Ta2Al5Co (Cmmm) by optB86b-vdW (remark: not the ground state; doubtful: it includes the strain energy of another functional's geometry) → ΔE_f -0.17 eV/atom
AgSbS3 (Cmcm) by mBEEF → V/N 23.0 Å³/atom
NaLaAuP (F-43m) by HSEsol → theoretical E_g^dir 0.936 eV
HgIn4As4O (R3m) by PBEsol → ΔE_f -0.21 eV/atom
Fe2CrCSn (P4/mmm), -1.5% [001] uniaxial strain by PBEsol → lowest optical-branch frequency at the BZ center (negative for an imaginary mode) 112.9 cm-1
orthorhombic Sb2Se3 (Pnma), (100)-plane biaxial strain: -2% by RS-DDH → theoretical E_gap 1.18 eV [measured: unstrained Sb2Se3 (orthorhombic, Pnma): band gap 1.2 eV]
MoVC (I-42d), on the lattice of TiVC by HSE12s → theoretical E_gap 0.00 eV [measured: unstrained MoVC (hexagonal): band gap 0 eV (a metal, no gap)]
AgBS2 (I-42d) by PBEsol → C13 88.64 GPa, C33 116.3 GPa, C44 14.61 GPa, Poisson's ratio (Voigt–Reuss–Hill average) 0.395, isotropic aggregate V_P 5.327 km/s, transverse acoustic velocity v_T in polycrystalline form 2.217 km/s
NbZr3C2N2 (Cmmm) by PBEsol → Debye temperature from elastic constants 719.1 K
SnGeSi4 (I-4m2) by PBEsol on HSE06 bands + SOC (remark: doubtful) → directionally averaged electron mobility at 300 K 712.6 cm2/V·s, 300 K electron mobility parallel to the basal plane 1039 cm2/V·s, average in-plane electron mobility at 300 K (strain plane) 1039 cm2/V·s, one-third of the trace of the hole mobility tensor at 300 K 4797 cm2/V·s, hole drift mobility μ_p (∥ c, T = 300 K) 4178 cm2/V·s, μ_h,⊥ (⊥ to strained plane, T = 300 K) 4178 cm2/V·s
BaFe2C2 (I4/mmm) by LDA (VWN) → mean density of states in a window of roughly ±0.2 eV centred on E_F 0.668 states/eV per atom
Cs2SrSn2Se3S (Cm) by SCAN (remark: doubtful: it includes the strain energy of another functional's geometry) → enthalpy of mixing ΔH_mix from the C2/m end members Cs2SrSn2Se4 and Cs2SrSn2S4 4.894 meV atom⁻¹